Calculated properties

Within PET-OMat-S (machine-learned potential), BaGaAlTe4 (space group P4/nbm, no. 125) is found to have a shear modulus (Hill average) of 11.74 GPa, a Young's modulus (Hill average) of 29.19 GPa, an elastic constant C11 of 29.02 GPa, an elastic constant C12 of 12.25 GPa, an elastic constant C13 of 10.60 GPa and an elastic constant C33 of 49.06 GPa.